Relaxed structures from a DFT study of interstitial H near the interface of amorphous Al2O3 on β-Ga2O3(-201)

They can include metastable forms and reference structures, such as a clean host or a free molecule. Learned potentials proposed many of the starting structures, and made any amorphous part.

A periodic cell (Al48Ga60HO162, charge -1), relaxed in r2SCAN:
271
Lattice="10.5862 0 0 0.3246 10.5813 0 0 0 25.3893" pbc="T T T"
Al 0.46 9.941 0.029
Ga 5.972 8.682 0.122
Ga 3.681 6.662 0.22
Ga 9.877 2.256 0.348
Ga 7.825 0.143 0.413
Ga 1.689 4.238 0.455
O 3.378 4.859 0.834
O 5.452 6.94 0.788
O 7.603 9.079 1.043
O 0.981 2.674 1.095
O 0.396 5.52 1.075
O 4.767 9.954 1.109
O 9.591 0.467 1.181
O 3.882 1.912 1.245
O 6.205 4.021 1.167
O 8.389 6.137 1.164
O 6.652 1.433 1.272
O 2.613 7.694 1.29
O 10.491 8.492 1.312
O 1.851 10.431 1.318
O 8.808 3.388 1.406
Ga 6.458 5.882 2.026
Ga 4.343 3.76 2.093
Ga 2.08 1.6 2.234
Ga 8.693 8.024 2.184
Ga 3.217 9.276 2.171
Ga 1.042 7.187 2.251
Ga 5.073 0.789 2.424
Ga 7.271 2.896 2.488
Ga 9.383 4.947 2.477
Ga 10.845 10.11 2.631
O 4.942 5.308 3.134
O 2.765 3.208 3.166
O 7.124 7.358 3.157
O 3.319 0.382 3.302
O 5.505 2.524 3.338
O 9.897 6.715 3.26
O 7.668 4.637 3.359
O 2.077 6.026 3.425
O 4.294 8.183 3.416
O 1.492 8.831 3.411
O 0.632 1.075 3.488
O 9.263 9.444 3.454
O 6.461 10.25 3.51
O 8.334 1.76 3.592
O 10.526 3.924 3.561
Ga 3.787 6.493 3.963
Ga 5.992 8.53 4.022
Ga 1.661 4.355 4.074
Ga 7.799 0.098 4.157
Ga 10.014 2.262 4.152
Ga 9.753 6.884 5.135
Ga 3.195 0.521 5.162
Ga 5.379 2.65 5.201
Ga 7.56 4.771 5.212
Ga 1.384 8.955 5.255
O 4.9 0.955 5.71
O 7.082 3.078 5.738
O 9.271 5.203 5.715
O 0.855 7.274 5.731
O 3.075 9.427 5.745
O 4.22 3.845 5.931
O 1.491 4.484 5.931
O 6.406 5.968 5.934
O 3.666 6.605 5.863
O 8.605 8.062 5.939
O 5.864 8.711 5.898
O 7.692 0.262 5.992
O 2.061 1.717 5.96
O 9.876 2.388 5.994
O 10.794 10.169 5.976
Ga 4.852 5.383 6.948
Ga 4.101 8.351 6.949
Ga 0.506 1.134 6.995
Ga 8.11 2.024 7.012
Ga 2.68 3.252 6.98
Ga 10.294 4.141 6.986
Ga 1.9 6.232 6.956
Ga 7.053 7.491 6.965
Ga 9.235 9.59 6.992
Ga 6.258 10.483 6.974
O 9.322 0.775 8.002
O 6.548 1.446 7.994
O 0.92 2.897 7.992
O 8.735 3.57 7.996
O 3.1 5.017 7.975
O 0.35 5.66 7.993
O 5.28 7.123 7.97
O 2.527 7.779 7.951
O 7.465 9.237 7.981
O 4.718 9.892 7.976
O 1.554 0.054 8.206
O 3.733 2.18 8.191
O 5.904 4.306 8.181
O 8.099 6.413 8.186
O 10.281 8.515 8.204
Ga 3.244 0.505 8.772
Ga 5.408 2.643 8.792
Ga 7.582 4.756 8.791
Ga 9.782 6.845 8.796
Ga 1.385 8.957 8.782
Ga 9.201 0.909 9.87
Ga 0.788 3.037 9.863
Ga 2.962 5.147 9.854
Ga 5.178 7.247 9.854
Ga 7.348 9.383 9.852
O 0.322 1.341 10.391
O 2.497 3.453 10.383
O 4.667 5.564 10.37
O 6.883 7.69 10.365
O 9.05 9.8 10.397
O 5.86 0.014 10.592
O 3.122 0.637 10.627
O 8.039 2.118 10.608
O 5.288 2.772 10.643
O 10.213 4.241 10.605
O 7.478 4.888 10.642
O 1.813 6.34 10.646
O 9.667 6.991 10.65
O 4.007 8.436 10.614
O 1.257 9.087 10.634
Ga 1.351 0.28 11.646
Ga 4.645 9.997 11.621
Ga 6.488 1.545 11.662
Ga 3.528 2.413 11.678
Ga 8.668 3.66 11.654
Ga 5.689 4.525 11.674
Ga 0.249 5.758 11.701
Ga 7.891 6.63 11.679
Ga 2.447 7.865 11.661
Ga 10.082 8.733 11.674
O 6.24 6.143 12.526
O 1.978 1.813 12.639
O 4.118 3.973 12.635
O 8.516 8.169 12.645
O 10.7 10.289 12.622
O 4.74 1.18 12.722
O 6.926 3.283 12.7
O 9.127 5.404 12.747
O 2.879 9.604 12.665
O 7.538 0.439 12.812
O 9.73 2.571 12.808
O 1.311 4.663 12.832
O 0.679 7.523 12.78
O 5.691 8.933 12.804
O 3.442 6.841 12.948
Ga 9.22 0.909 13.365
Ga 0.818 3.007 13.422
Ga 5.144 7.298 13.425
Ga 7.374 9.352 13.415
Ga 2.968 5.141 13.479
H 7.268 5.173 14.258
Al 2.82 9.697 14.441
Al 4.725 1.207 14.545
Al 6.92 3.486 14.526
Al 9.027 5.442 14.618
Al 0.551 7.583 14.61
O 4.482 10.129 14.929
O 6.359 1.789 14.992
O 10.735 5.918 15.11
O 2.181 8.19 15.146
O 1.32 0.2 15.154
O 9.115 0.946 15.197
O 0.781 2.871 15.243
O 8.669 3.722 15.151
O 5.493 4.41 15.248
O 7.273 9.52 15.24
O 2.817 5.004 15.274
O 5.428 7.332 15.251
O 3.536 2.258 15.383
O 8.128 6.8 15.42
O 10.033 8.744 15.399
Al 6.527 5.927 15.682
Al 1.889 1.663 16.01
Al 7.339 0.661 16.091
Al 4.019 3.861 16.136
Al 5.613 9.017 16.159
Al 10.525 10.318 16.175
Al 9.696 2.68 16.252
Al 1.331 5.13 16.445
Al 8.5 8.299 16.459
Al 2.364 8.272 16.947
O 5.662 0.138 17.049
O 0.139 1.329 17.137
O 8.012 2.141 17.186
O 10.51 4.132 17.227
O 3.976 9.014 17.242
O 8.765 10.156 17.221
O 6.984 5.189 17.252
O 1.512 6.76 17.351
O 6.774 8.137 17.365
O 2.662 4.165 17.458
O 1.07 9.414 17.471
O 2.626 0.997 17.558
O 5.105 3.489 17.741
O 9.335 7.196 17.757
Al 4.123 0.116 17.909
Al 6.974 3.386 18.09
Al 1.106 0.384 18.293
Al 8.159 5.961 18.292
Al 0.342 7.422 18.698
Al 7.827 0.601 18.764
Al 3.818 4.117 18.754
Al 10.199 4.127 18.944
O 8.442 4.291 18.986
Al 6.637 8.309 19.112
O 6.634 1.927 19.221
O 10.738 5.747 19.58
O 2.114 7.906 19.65
O 4.372 0.447 19.667
O 4.18 5.566 19.689
O 7.445 6.8 19.692
O 4.929 8.357 19.728
O 7.56 9.672 19.695
O 9.158 0.699 19.883
O 0.442 2.893 19.897
O 10.315 8.595 19.934
O 1.179 0.178 19.971
O 3.479 2.949 20.041
Al 3.623 7.185 20.124
Al 5.212 2.072 20.286
Al 1.927 3.08 20.839
Al 9.055 9.627 20.836
Al 4.411 9.727 20.803
Al 10.529 1.286 20.899
Al 1.235 9.109 20.86
O 5.809 3.726 21.004
Al 0.333 5.829 21.319
Al 5.033 5.306 21.358
Al 7.984 6.496 21.356
O 1.664 4.665 21.704
O 9.239 5.245 21.84
O 4.094 6.874 21.818
O 2.916 9.438 21.786
O 8.636 8.034 21.903
O 10.6 10.252 21.928
O 5.383 1.479 21.994
O 1.571 1.829 21.973
O 0.907 7.332 22.02
O 6.418 6.247 22.078
O 5.54 9.326 22.099
O 9.49 2.216 22.248
O 8.143 10.55 22.327
Al 6.16 0.077 22.75
Al 5.606 3.142 22.776
O 4.3 4.431 22.805
Al 5.492 7.648 22.826
Al 8.89 3.746 22.897
Al 9.264 0.647 23.21
Al 2.653 4.762 23.192
O 7.196 3.709 23.508
Al 8.627 8.297 23.649
Al 3.11 9.413 23.568
Al 1.741 1.72 23.69
Al 0.981 7.375 23.748
O 6.923 7.967 23.996
O 3.058 0.533 24.119
O 2.067 3.405 24.172
O 2.195 6.137 24.236
O 9.864 7.047 24.242
O 4.275 8.163 24.203
O 1.532 8.956 24.276
O 0.239 1.029 24.37
O 5.276 2.423 24.425
O 9.757 4.151 24.412
O 9.414 9.726 24.404
O 6.208 10.502 24.512
O 8.259 1.671 24.686
Al 4.496 0.974 25.154
Al 6.828 2.886 25.156
Al 9.582 5.663 25.296

A periodic cell (Al48Ga60HO162, charge +1), relaxed in r2SCAN:
271
Lattice="10.5862 0 0 0.3246 10.5813 0 0 0 25.3893" pbc="T T T"
Al 0.512 9.888 0.021
Ga 6.015 8.641 0.111
Ga 3.731 6.624 0.235
Ga 9.927 2.224 0.33
Ga 7.877 0.109 0.423
Ga 1.754 4.213 0.377
O 3.435 4.822 0.801
O 5.498 6.912 0.783
O 1.042 2.647 1.02
O 0.467 5.485 1.04
O 7.65 9.037 1.011
O 8.438 6.096 1.144
O 4.804 9.93 1.085
O 9.638 0.443 1.154
O 3.911 1.88 1.238
O 6.227 4 1.175
O 6.702 1.408 1.258
O 8.795 3.356 1.341
O 2.646 7.67 1.266
O 10.527 8.468 1.296
O 1.888 10.405 1.296
Ga 6.48 5.856 2.041
Ga 4.367 3.741 2.096
Ga 2.109 1.588 2.211
Ga 1.073 7.165 2.235
Ga 8.728 8 2.182
Ga 3.24 9.255 2.168
Ga 5.085 0.775 2.438
Ga 7.289 2.878 2.507
Ga 9.392 4.933 2.472
Ga 10.876 10.096 2.618
O 4.955 5.296 3.138
O 2.78 3.196 3.152
O 9.918 6.705 3.241
O 7.151 7.343 3.152
O 3.335 0.366 3.291
O 5.521 2.509 3.332
O 7.685 4.627 3.346
O 2.097 6.017 3.414
O 4.317 8.169 3.402
O 1.518 8.821 3.396
O 9.287 9.437 3.437
O 0.655 1.071 3.46
O 10.542 3.903 3.521
O 6.488 10.232 3.491
O 8.363 1.744 3.579
Ga 3.799 6.488 3.968
Ga 6.01 8.519 4.018
Ga 10.039 2.249 4.149
Ga 1.672 4.348 4.059
Ga 7.82 0.086 4.153
Ga 3.175 0.546 5.149
Ga 9.738 6.918 5.117
Ga 5.359 2.675 5.195
Ga 7.544 4.802 5.203
Ga 1.372 8.979 5.24
O 4.88 0.98 5.696
O 7.064 3.107 5.718
O 9.257 5.235 5.691
O 0.834 7.306 5.726
O 3.055 9.457 5.745
O 2.041 1.75 5.941
O 4.198 3.876 5.917
O 1.475 4.513 5.918
O 6.385 6 5.922
O 3.647 6.633 5.863
O 8.585 8.099 5.921
O 5.844 8.737 5.893
O 7.672 0.291 5.982
O 9.862 2.42 5.981
O 10.779 10.202 5.953
Ga 4.829 5.415 6.935
Ga 1.879 6.265 6.947
Ga 7.027 7.534 6.948
Ga 4.078 8.387 6.947
Ga 0.486 1.17 6.976
Ga 8.082 2.066 6.999
Ga 2.656 3.285 6.966
Ga 10.271 4.179 6.967
Ga 9.212 9.632 6.972
Ga 6.232 10.522 6.965
O 9.302 0.814 7.978
O 6.514 1.491 7.984
O 0.893 2.94 7.983
O 8.7 3.622 7.975
O 3.079 5.058 7.977
O 0.322 5.7 7.99
O 5.248 7.158 7.972
O 2.5 7.816 7.956
O 7.433 9.281 7.982
O 4.694 9.932 7.983
O 1.523 0.11 8.21
O 3.694 2.228 8.193
O 5.862 4.354 8.185
O 8.059 6.475 8.175
O 10.248 8.573 8.198
Ga 3.218 0.551 8.77
Ga 5.373 2.686 8.795
Ga 7.544 4.814 8.768
Ga 9.746 6.899 8.758
Ga 1.356 9.009 8.759
Ga 9.161 0.957 9.829
Ga 0.735 3.106 9.839
Ga 2.949 5.205 9.844
Ga 5.114 7.302 9.841
Ga 7.279 9.459 9.843
O 0.258 1.422 10.408
O 2.423 3.542 10.42
O 6.793 7.779 10.412
O 8.982 9.87 10.405
O 7.987 2.146 10.548
O 4.623 5.643 10.466
O 5.822 0.088 10.639
O 3.073 0.712 10.633
O 5.185 2.837 10.64
O 10.124 4.283 10.59
O 7.426 5.012 10.61
O 9.611 7.069 10.622
O 3.956 8.52 10.601
O 1.197 9.173 10.621
O 1.779 6.389 10.659
Ga 1.292 0.359 11.629
Ga 8.549 3.694 11.588
Ga 10.738 5.821 11.608
Ga 2.392 7.965 11.616
Ga 10.015 8.817 11.643
Ga 4.598 10.074 11.619
Ga 6.441 1.663 11.682
Ga 3.481 2.485 11.666
Ga 7.81 6.702 11.653
Ga 5.673 4.56 11.773
O 1.915 1.887 12.649
O 6.916 3.339 12.587
O 8.459 8.247 12.65
O 10.627 10.372 12.645
O 4.037 4.051 12.719
O 9.02 5.506 12.724
O 6.264 6.145 12.71
O 0.618 7.621 12.741
O 2.82 9.706 12.662
O 4.692 1.292 12.755
O 1.137 4.745 12.811
O 7.421 0.545 12.927
O 9.6 2.677 12.884
O 3.378 6.961 12.924
O 5.6 9.011 12.854
Ga 2.802 5.28 13.29
Ga 9.128 0.983 13.379
Ga 0.731 3.061 13.387
Ga 5.092 7.346 13.423
Ga 7.299 9.419 13.41
H 8.103 3.526 14.252
Al 2.748 9.852 14.42
Al 4.652 1.417 14.546
Al 8.944 5.671 14.495
Al 0.477 7.766 14.521
O 4.381 10.341 14.986
O 8.414 3.979 15.071
O 2.527 5.208 15.126
O 10.566 6.124 15.075
O 2.083 8.338 15.115
O 1.216 0.328 15.157
O 0.643 2.983 15.242
O 7.89 6.872 15.238
O 9.006 1.097 15.255
O 3.384 2.457 15.296
O 5.202 7.531 15.268
O 7.179 9.589 15.274
O 6.147 1.986 15.363
O 9.921 8.864 15.366
O 5.371 4.754 15.618
Al 3.718 4.142 15.832
Al 1.804 1.783 16.018
Al 6.338 6.368 16.055
Al 5.454 9.166 16.107
Al 7.198 0.71 16.174
Al 10.48 10.427 16.155
Al 9.602 2.741 16.253
Al 1.111 5.324 16.302
Al 6.586 3.561 16.373
Al 8.434 8.328 16.376
Al 2.271 8.358 16.907
O 7.199 5.221 17.147
O 5.599 0.071 17.172
O 0.058 1.433 17.17
O 7.914 2.478 17.17
O 10.425 4.267 17.193
O 3.871 9.063 17.245
O 8.66 10.223 17.243
O 1.444 6.822 17.289
O 6.663 7.941 17.288
O 2.893 4.211 17.394
O 0.986 9.504 17.443
O 2.564 1.075 17.553
O 9.313 7.219 17.682
Al 4.009 0.107 17.943
O 5.57 3.397 17.973
Al 1.032 0.451 18.317
Al 8.327 5.858 18.299
Al 4.063 4.032 18.661
Al 0.345 7.4 18.685
Al 7.867 0.263 18.897
Al 10.322 4.07 18.943
Al 7.086 3.216 19.017
Al 6.635 8.115 19.09
O 8.567 4.229 19.152
O 6.744 1.532 19.426
O 10.758 5.718 19.543
O 4.319 5.502 19.595
O 2.15 7.814 19.619
O 4.317 0.342 19.701
O 7.504 6.643 19.669
O 4.948 8.236 19.694
O 7.641 9.386 19.73
O 0.574 2.794 19.797
O 9.261 0.56 19.864
O 1.252 0.084 19.962
O 3.606 2.878 19.959
O 10.36 8.505 19.951
Al 3.645 7.057 20.098
Al 5.183 1.873 20.289
O 6.078 3.662 20.614
Al 2.042 3.002 20.776
Al 4.427 9.575 20.796
Al 10.618 1.171 20.926
Al 1.301 9.009 20.866
Al 9.136 9.477 20.928
Al 5.196 5.202 21.216
Al 0.414 5.769 21.298
Al 8.075 6.408 21.359
O 1.776 4.609 21.6
O 9.335 5.163 21.828
O 4.163 6.719 21.781
O 2.959 9.321 21.789
O 1.644 1.774 21.929
O 8.713 7.933 21.941
O 10.667 10.157 21.938
O 5.451 1.451 22.003
O 6.497 6.147 22.047
O 0.979 7.266 22.004
O 5.604 9.238 22.054
O 9.553 2.139 22.2
O 8.197 10.483 22.287
O 4.413 4.222 22.547
Al 6.539 10.567 22.737
Al 5.546 7.553 22.816
Al 5.688 3.014 22.869
Al 8.973 3.665 22.89
Al 2.799 4.716 23.085
Al 9.309 0.583 23.22
O 7.26 3.638 23.469
Al 3.155 9.353 23.58
Al 1.806 1.679 23.666
Al 1.055 7.298 23.742
Al 8.686 8.2 23.699
O 6.967 7.89 23.98
O 3.118 0.483 24.089
O 2.19 3.373 24.088
O 2.304 6.062 24.163
O 9.938 6.964 24.233
O 4.33 8.098 24.167
O 0.295 0.981 24.329
O 1.58 8.888 24.269
O 9.831 4.076 24.396
O 9.462 9.663 24.388
O 5.346 2.373 24.475
O 6.243 10.442 24.482
O 8.31 1.609 24.647
Al 4.538 0.905 25.175
Al 6.912 2.834 25.223
Al 9.64 5.59 25.298

A periodic cell (Al48Ga60HO162, net moment 1 μB), relaxed in r2SCAN:
271
Lattice="10.5862 0 0 0.3246 10.5813 0 0 0 25.3893" pbc="T T T"
Al 0.471 9.919 0.035
Ga 5.977 8.67 0.129
Ga 3.689 6.644 0.222
Ga 7.838 0.133 0.424
Ga 9.887 2.24 0.352
Ga 1.7 4.221 0.451
O 3.391 4.842 0.812
O 5.458 6.93 0.78
O 7.616 9.062 1.03
O 0.993 2.655 1.081
O 0.411 5.503 1.067
O 4.772 9.943 1.095
O 9.599 0.458 1.178
O 3.89 1.898 1.232
O 6.213 4.007 1.152
O 8.398 6.122 1.156
O 6.661 1.425 1.253
O 2.616 7.684 1.275
O 10.498 8.483 1.304
O 1.856 10.418 1.309
O 8.816 3.377 1.397
Ga 6.467 5.872 2.019
Ga 4.351 3.75 2.083
Ga 2.087 1.589 2.231
Ga 1.049 7.176 2.243
Ga 8.7 8.012 2.187
Ga 3.221 9.264 2.165
Ga 5.076 0.781 2.418
Ga 7.279 2.888 2.479
Ga 9.389 4.936 2.477
Ga 10.851 10.102 2.633
O 4.949 5.297 3.121
O 2.772 3.201 3.153
O 7.131 7.349 3.15
O 3.326 0.373 3.292
O 5.514 2.514 3.326
O 9.905 6.706 3.253
O 7.674 4.627 3.351
O 2.083 6.021 3.421
O 4.297 8.178 3.41
O 1.502 8.821 3.403
O 0.638 1.066 3.486
O 9.267 9.436 3.453
O 6.465 10.244 3.503
O 8.335 1.755 3.593
O 10.53 3.917 3.563
Ga 3.796 6.485 3.953
Ga 5.997 8.523 4.015
Ga 1.67 4.348 4.066
Ga 7.802 0.091 4.157
Ga 10.019 2.254 4.151
Ga 9.761 6.879 5.126
Ga 3.2 0.521 5.15
Ga 5.383 2.646 5.184
Ga 7.564 4.767 5.201
Ga 1.392 8.95 5.244
O 4.9 0.959 5.72
O 9.269 5.205 5.73
O 0.853 7.278 5.748
O 7.078 3.081 5.754
O 3.074 9.434 5.757
O 4.229 3.841 5.932
O 1.496 4.487 5.931
O 6.414 5.968 5.931
O 3.671 6.608 5.862
O 8.617 8.054 5.948
O 5.871 8.713 5.9
O 7.694 0.259 5.998
O 2.063 1.716 5.954
O 9.873 2.385 5.998
O 10.802 10.162 5.98
Ga 4.857 5.388 6.924
Ga 4.11 8.352 6.939
Ga 0.512 1.132 6.977
Ga 8.112 2.025 7.01
Ga 2.679 3.254 6.957
Ga 10.294 4.14 6.983
Ga 1.909 6.23 6.951
Ga 7.062 7.487 6.95
Ga 9.243 9.585 6.979
Ga 6.263 10.481 6.971
O 9.324 0.77 8.007
O 6.554 1.442 8.02
O 0.922 2.897 7.99
O 8.741 3.562 8.028
O 3.115 5.021 7.98
O 0.363 5.652 8.013
O 5.29 7.127 7.972
O 2.542 7.772 7.965
O 7.474 9.229 7.993
O 4.731 9.887 7.994
O 1.542 0.07 8.229
O 3.71 2.196 8.204
O 5.895 4.342 8.204
O 8.087 6.43 8.225
O 10.265 8.537 8.248
Ga 5.394 2.666 8.738
Ga 3.247 0.505 8.754
Ga 7.584 4.761 8.797
Ga 9.789 6.844 8.783
Ga 1.394 8.956 8.763
Ga 0.79 3.05 9.84
Ga 2.982 5.162 9.84
Ga 5.179 7.259 9.83
Ga 7.369 9.35 9.843
Ga 9.219 0.902 9.851
O 0.314 1.367 10.433
O 2.484 3.484 10.417
O 4.668 5.602 10.448
O 6.865 7.687 10.446
O 9.024 9.835 10.491
O 3.141 0.646 10.628
O 5.279 2.799 10.621
O 10.218 4.235 10.645
O 4.023 8.444 10.632
O 1.268 9.095 10.636
O 6.221 10.557 10.645
O 8.061 2.088 10.669
O 7.47 4.885 10.679
O 1.832 6.345 10.667
O 9.672 6.99 10.663
Ga 6.446 1.572 11.529
Ga 1.382 0.279 11.61
Ga 3.525 2.425 11.647
Ga 10.116 8.716 11.645
Ga 4.652 9.98 11.627
Ga 8.676 3.658 11.663
Ga 5.697 4.548 11.701
Ga 0.27 5.763 11.677
Ga 7.9 6.618 11.695
Ga 2.469 7.871 11.657
O 10.731 10.264 12.639
O 4.758 1.18 12.704
O 2.005 1.803 12.662
O 6.932 3.283 12.737
O 4.141 3.952 12.68
O 6.339 6.062 12.732
O 8.558 8.166 12.677
O 2.887 9.616 12.672
O 9.122 5.418 12.775
O 0.693 7.54 12.794
O 9.725 2.587 12.86
O 1.303 4.694 12.867
O 5.691 8.913 12.863
O 7.482 0.5 12.99
O 3.459 6.854 12.965
Ga 9.337 0.899 13.389
Ga 0.846 3.015 13.393
Ga 2.976 5.153 13.46
Ga 5.156 7.261 13.473
Ga 7.377 9.243 13.467
H 7.021 1.003 13.756
Al 2.779 9.739 14.437
Al 4.627 1.215 14.499
Al 6.897 3.418 14.529
Al 9.144 5.516 14.591
Al 0.563 7.654 14.604
O 6.342 1.706 14.899
O 4.438 10.161 14.942
O 1.286 0.262 15.15
O 8.552 3.896 15.067
O 0.189 5.987 15.125
O 9.083 0.978 15.202
O 0.741 2.928 15.227
O 5.671 4.521 15.23
O 2.16 8.25 15.175
O 2.885 5.057 15.274
O 8.013 6.693 15.324
O 5.337 7.377 15.327
O 7.268 9.5 15.282
O 3.536 2.318 15.37
O 9.982 8.765 15.42
Al 6.437 6.078 15.938
Al 1.85 1.727 16.023
Al 4.056 3.91 16.116
Al 7.298 0.681 16.186
Al 9.641 2.758 16.215
Al 5.551 9.058 16.179
Al 10.504 10.361 16.199
Al 1.36 5.168 16.45
Al 8.464 8.286 16.454
O 5.63 0.164 17.042
O 7.934 2.296 17.012
Al 2.337 8.323 16.983
O 0.097 1.392 17.137
O 10.478 4.185 17.192
O 3.951 9.064 17.265
O 8.714 10.222 17.276
O 2.65 4.174 17.438
O 6.932 5.255 17.41
O 1.504 6.79 17.351
O 6.748 8.097 17.355
O 1.042 9.48 17.462
O 2.598 1.052 17.557
O 5.095 3.506 17.674
O 9.313 7.185 17.719
Al 4.086 0.156 17.922
Al 6.972 3.403 18.099
Al 1.069 0.448 18.309
Al 8.223 5.927 18.382
Al 3.81 4.104 18.737
Al 0.336 7.404 18.711
Al 7.798 0.503 18.881
Al 10.227 4.087 18.929
O 8.471 4.231 18.985
Al 6.627 8.249 19.136
O 6.64 1.892 19.164
O 10.707 5.73 19.565
O 2.106 7.892 19.622
O 4.379 0.431 19.666
O 4.177 5.551 19.664
O 7.489 6.787 19.736
O 4.921 8.326 19.714
O 7.548 9.605 19.74
O 9.164 0.67 19.908
O 0.48 2.852 19.856
O 10.305 8.57 19.933
O 1.181 0.157 19.97
O 3.492 2.919 20.005
Al 3.608 7.162 20.126
Al 5.225 2.053 20.282
Al 1.948 3.051 20.833
Al 4.421 9.701 20.802
Al 10.544 1.254 20.929
Al 1.239 9.086 20.865
Al 9.071 9.577 20.902
O 5.824 3.704 20.959
Al 5.037 5.282 21.344
Al 0.333 5.803 21.318
Al 7.994 6.478 21.414
O 1.673 4.642 21.674
O 9.247 5.218 21.838
O 4.095 6.843 21.805
O 2.925 9.407 21.772
O 8.656 8.012 21.943
O 10.613 10.217 21.934
O 5.41 1.456 21.972
O 1.579 1.805 21.965
O 0.914 7.311 22.002
O 6.412 6.221 22.084
O 5.56 9.297 22.079
O 9.507 2.192 22.239
O 8.156 10.539 22.319
Al 6.171 0.05 22.751
Al 5.618 3.115 22.767
O 4.296 4.382 22.758
Al 5.489 7.628 22.836
Al 8.9 3.715 22.904
Al 9.266 0.632 23.233
Al 2.659 4.74 23.18
O 7.202 3.685 23.488
Al 3.11 9.395 23.567
Al 1.747 1.702 23.693
Al 0.989 7.354 23.74
Al 8.634 8.266 23.698
O 6.923 7.943 23.997
O 3.066 0.515 24.101
O 2.071 3.389 24.156
O 2.205 6.119 24.21
O 9.877 7.017 24.241
O 4.276 8.146 24.186
O 1.531 8.937 24.261
O 0.245 1.008 24.361
O 5.282 2.398 24.406
O 9.768 4.129 24.404
O 9.421 9.708 24.406
O 6.209 10.48 24.5
O 8.27 1.652 24.671
Al 4.501 0.952 25.15
Al 6.829 2.863 25.154
Al 9.594 5.634 25.3
